Task: estimate the optB88-vdW//rev-vdW-DF2 result for AlH2Br adsorbed on the Mo (110) facet (remark: the same calculation in rev-vdW-DF2 missed its lab check on binding energies; some starts fell apart, so it may be short-lived).
Answer: harmonic free energy of adsorption at 10 Pa (200 °C) -1.76 eV, harmonic free energy of adsorption at 10 Pa (300 °C) -1.51 eV and harmonic free energy of adsorption at 10 Pa (400 °C) -1.25 eV